Calculations on Pd₃KO₆ in C2/m, no. 12 with HSE06+D3 yield a total magnetic moment per atom of 0.00 μB/atom. With r²SCAN, we obtain for Tl2IBr in I41/amd a total magnetic moment per atom of 0.00 μB/atom. Calculations on ErPdGa in Pnma with GGA-PBE (remark: 4f moments left out) yield a total magnetic moment per atom of 0.00 μB/atom. Calculations on AgN₂O₄ in C2/m, no. 12 with r²SCAN yield a total magnetic moment per atom of 0.00 μB/atom. With r²SCAN+rVV10, we obtain for NiBiO₃ in P2₁/c, no. 14 a total magnetic moment per atom of 0.20 μB/atom. With HSEsol, we obtain for Zn2PI in I-42d a total magnetic moment per atom of 0.00 μB/atom. Calculations on TlPd₆Ni in P4/mmm, no. 123 with r²SCAN yield a total magnetic moment per atom of 0.00 μB/atom. Calculations on LiOH·2H₂O in P4mm, no. 99 with r²SCAN+D4 yield a total magnetic moment per atom of 0.00 μB/atom. With r²SCAN, we obtain for ordered Cs₀.₅Li₀.₅PO₃ in I-42m, no. 121 a total magnetic moment per atom of 0.00 μB/atom. Calculations on PbPdCa in Pnma, no. 62 with GGA-PBE yield a total magnetic moment per atom of 0.00 μB/atom. With r²SCAN+rVV10, we obtain for Cd₂CsTe₃ in P4₂/mmc, no. 131 a total magnetic moment per atom of 0.00 μB/atom. With r²SCAN, we obtain for NbLaF₈ in Cccm, no. 66 a total magnetic moment per atom of 0.00 μB/atom. Calculations on MnCl₂O₈ in R-3, no. 148 with r²SCAN+U yield a total magnetic moment per atom of 0.00 μB/atom. With r²SCAN, we obtain for Pt₃Rb₂S₄ in Fmmm, no. 69 a total magnetic moment per atom of 0.00 μB/atom. With r²SCAN, we obtain for Sn₂CdLi₄S₇ in Cc, no. 9 a total magnetic moment per atom of 0.00 μB/atom. With r²SCAN+U+rVV10, we obtain for FeLaNaO₄ in P4/nmm, no. 129 (remark: the magnetic order is undecided) a total magnetic moment per atom of 0.57 μB/atom.